Pd on Rh(100), at 390 K and 0.3 ML/s; PBE hop and exchange barriers with kinetic Monte Carlo; proportion of atoms substituted into the seed layer by exchange: 0.0 %
Pd deposited on Pd(100) at 480 K at a rate of 0.1 ML/s; PBE hop and exchange barriers with kinetic Monte Carlo; proportion of atoms substituted into the seed layer by exchange: 0.0 %